Simulation summary

With band alignment in G0W0 (on r²SCAN's bands), we obtain for MoO7SnTi(001) in P21/c a quasiparticle ionisation energy (IE) from G_0W_0 of 9.40 eV and an EA (G0W0, most stable surface) of 6.23 eV.
Calculations on Ag6CuMn5F36 in P-1 with r²SCAN+U (remark: the magnetic order is undecided) yield a magnetic moment of 0.2 μB per atom.
Calculations on AgF6GeNa in P321 with HSE yield a theoretical bandgap energy of 4.7 eV.
With learned potential, on a structure that it relaxed and DFT didn't, we obtain for CoFe2Ru(110) in Fm-3m (slab: large) a MLIP adsorption energy of N (MLIP-relaxed structure, no DFT relaxation) of -0.94 eV, a MLIP adsorption energy of O (MLIP-relaxed structure, no DFT relaxation) of -0.58 eV and an E_ads(N) − E_ads(O) from an MLIP (MLIP-relaxed structure, no DFT relaxation) of -0.35 eV.